| compound | space group | case | method | remark | electron affinity [eV] |
|---|---|---|---|---|---|
| Ca2PbSnO6 | - | (010) thin film, about 12 Å thick (on the ordered crystal's own axes) | r2SCAN meta-GGA | - | 5.10 |
| Ag2SnSe3 | Cmc2_1 | (010) slab, 3.7 Å film | HLE16 | - | 5.14 |
| delafossite ScAgO2 | R-3m | (11-20) slab, 6.4 Å film | optB88-vdW | - | 3.02 |
| Sn3ZnO4 | Amm2 | sheet, 3 layers | rVV10 | doubtful | 3.13 |